amorphous SiO2 with 4.1 OH/nm², dicarbonyl(methylcyclopentadienyl)(nitrosyl)molybdenum adsorbed, in-plane cell area 1.45 nm² by transition-state theory on rev-vdW-DF2//r2SCAN+rVV10 (remark: not checked against measurements; one patch of a glass that a learned potential made; the slab has a lower form) -> Arrhenius E_des for intact molecular desorption at 250 °C 0.94 eV, 150 °C rate constant for desorption as the intact molecule, as log10(k/s⁻¹) 8.1, 250 °C rate constant for desorption as the intact molecule, as log10(k/s⁻¹) 10.2, 350 °C rate constant for desorption as the intact molecule, as log10(k/s⁻¹) 11.7, 450 °C rate constant for desorption as the intact molecule, as log10(k/s⁻¹) 12.7
amorphous Al2O3 with 7.2 OH/nm², trimethylaluminium adsorbed on a full inhibitor layer of bis(dimethylamino)dimethylsilane (bound by SiMe2(NMe2)2 + H* → SiC4H12N* + C2H7N; 1.8 per nm²), in-plane cell area 1.11 nm² by transition-state theory on ωB97M-V//r2SCAN+rVV10 (remark: not checked against measurements; one patch of a glass that a learned potential made; the slab has a lower form; with estimated vibrations) -> Arrhenius E_des for intact molecular desorption at 250 °C 1.64 eV, 150 °C rate constant for desorption as the intact molecule, as log10(k/s⁻¹) 0.3, 250 °C rate constant for desorption as the intact molecule, as log10(k/s⁻¹) 4.0, 350 °C rate constant for desorption as the intact molecule, as log10(k/s⁻¹) 6.6